Computed values

[DFT (PBE)] Nb6SiC2N3 in #38 (remark: doubtful: the cell and its end members may not have kept one structure): mixing energy relative to Nb2CN and Nb2SiN in the Amm2 structure = 114.7 meV/atom